{"compound": "atomic O adsorbed on Cu(100), with half a layer of Cl in fourfold hollows (c(2×2))", "system": "coverage 0.99 per nm²", "method": "vdW-DF2", "shortest bond from adsorbate O to surface Cu [Å]": 2.03}